When tetragonal (P42/nmc) HfO2 with Si on 12.5% of the cation sites, the dopants occupying adjacent cation planes in turn, normal to the b axis of the polar phase (variable-cell relaxation to zero stress, Hf28Si4O64 supercell) is calculated with DFT-PBEsol (remark: not checked against measurements), the shortest axis of the pseudocubic unit cell is 4.963 Å, the bpc (apc ≤ bpc ≤ cpc) is 5.051 Å and the longest pseudocubic lattice parameter is 5.096 Å. When Sc-substituted m-phase HfO2 (P21/c) with a Sc cation fraction of 6.25% and a compensating O-vacancy fraction of 1.56% (zero stress, one Hf30Sc2O63 special quasirandom structure (SQS)) is calculated with DFT-HSE06 (remark: not checked against measurements), the shortest axis of the pseudocubic unit cell is 5.132 Å, the bpc (apc ≤ bpc ≤ cpc) is 5.169 Å and the longest pseudocubic lattice parameter is 5.298 Å. We ran DFT-PBEsol on antipolar o-ZrO2 (Pbca) with 3.12% Ca cation substitution compensated by 1.56% vacancies on the O sublattice (in-plane cell vectors of the polar phase's (001) plane scaled by +1% biaxial strain, own orientation of lowest energy, one special quasi-random Zr31CaO63 cell) (remark: not checked against measurements) and found that its shortest axis of the pseudocubic unit cell is 4.995 Å, its bpc (apc ≤ bpc ≤ cpc) is 5.105 Å and its longest pseudocubic lattice parameter is 5.312 Å. We ran DFT (LDA) on antipolar orthorhombic HfO2 (Pbca) with 9.38% N substitution on the anion sublattice and 4.69% compensating vacancies on the O sublattice (variable-cell relaxation to zero stress, Hf32O55N6 supercell) (remark: not checked against measurements) and found that its shortest axis of the pseudocubic unit cell is 4.989 Å, its bpc (apc ≤ bpc ≤ cpc) is 5.029 Å and its longest pseudocubic lattice parameter is 5.110 Å. We ran DFT-PBEsol on cerium-doped tetragonal HfO2 (P42/nmc) at 12.5% cation substitution, dopants stacked in consecutive adjacent cation planes normal to the polar structure's c axis (variable-cell relaxation to zero stress, Hf28Ce4O64 supercell) (remark: the tetragonal cell is distorted, and is tetragonal only on average) and found that its shortest axis of the pseudocubic unit cell is 5.119 Å, its bpc (apc ≤ bpc ≤ cpc) is 5.131 Å and its longest pseudocubic lattice parameter is 5.154 Å. When Sn-doped antipolar o-HfO2 (Pbca) with Sn on 6.25% of cation sites and 1.56% of O sites vacant without charge compensation (zero stress, one Hf30Sn2O63 special quasirandom structure (SQS)) is calculated with DFT-r2SCAN (remark: not checked against measurements), the shortest axis of the pseudocubic unit cell is 4.998 Å, the bpc (apc ≤ bpc ≤ cpc) is 5.075 Å and the longest pseudocubic lattice parameter is 5.235 Å. We ran DFT-r2SCAN on antipolar orthorhombic Pbca Hf0.5Zr0.5O2 (in-plane cell vectors of the polar phase's (001) plane scaled by -1% biaxial strain, own orientation of lowest energy, one special quasi-random Hf16Zr16O64 cell) (remark: not checked against measurements) and found that its shortest axis of the pseudocubic unit cell is 5.000 Å, its bpc (apc ≤ bpc ≤ cpc) is 5.101 Å and its longest pseudocubic lattice parameter is 5.214 Å. When Lu-doped tetragonal (P42/nmc) Hf0.5Zr0.5O2 with Lu on 6.25% of cation sites and compensating vacancies on 1.56% of O sites (in-plane cell vectors of the polar phase's (001) plane scaled by +2% biaxial strain, own orientation of lowest energy, one special quasi-random Hf15Zr15Lu2O63 cell) is calculated with r2SCAN+rVV10 (remark: not checked against measurements; the tetragonal cell is distorted, and is tetragonal only on average), the shortest axis of the pseudocubic unit cell is 5.147 Å, the bpc (apc ≤ bpc ≤ cpc) is 5.152 Å and the longest pseudocubic lattice parameter is 5.360 Å. When nonpolar orthorhombic Pbcn HfO2 co-doped with 6.25 cat.% Y and 6.25 cat.% Sc and charge-compensated by vacancies on 3.12% of the oxygen sites (zero stress, one Hf28Y2Sc2O62 special quasirandom structure (SQS)) is calculated with DFT-r2SCAN (remark: not checked against measurements), the shortest axis of the pseudocubic unit cell is 4.955 Å, the bpc (apc ≤ bpc ≤ cpc) is 5.240 Å and the longest pseudocubic lattice parameter is 5.710 Å. When Sc-substituted m-phase ZrO2 (P21/c) with a Sc cation fraction of 18.8% and a compensating O-vacancy fraction of 4.69% (zero stress, one Zr26Sc6O61 special quasirandom structure (SQS)) is calculated with DFT-PBEsol (remark: not checked against measurements), the shortest axis of the pseudocubic unit cell is 5.147 Å, the bpc (apc ≤ bpc ≤ cpc) is 5.177 Å and the longest pseudocubic lattice parameter is 5.281 Å. We ran r2SCAN+rVV10 on Al-substituted m-phase Hf0.5Zr0.5O2 (P21/c) with an Al cation fraction of 6.25% and a compensating O-vacancy fraction of 1.56% (in-plane cell vectors of the polar phase's (001) plane scaled by -2% biaxial strain, own orientation of lowest energy, one special quasi-random Hf15Zr15Al2O63 cell) (remark: not checked against measurements) and found that its shortest axis of the pseudocubic unit cell is 4.919 Å, its bpc (apc ≤ bpc ≤ cpc) is 5.135 Å and its longest pseudocubic lattice parameter is 5.337 Å. When polar orthorhombic (Pca21) ZrO2 with Gd on 6.25% of the cation sites and compensating vacancies on 1.56% of the O sites (clamped to the polar phase's (001) plane at -1% biaxial strain, in its own lowest orientation, one quasi-random Zr30Gd2O63 cell) is calculated with DFT (LDA) (remark: not checked against measurements), the shortest axis of the pseudocubic unit cell is 4.992 Å, the bpc (apc ≤ bpc ≤ cpc) is 5.110 Å and the longest pseudocubic lattice parameter is 5.164 Å.